When SrPtIn2 (space group Cmcm) is calculated with r2SCAN, for the best-conducting or the mean polarisation, the E_pl of the lowest plasmon mode (best-conducting or average polarization) is 11.67 eV.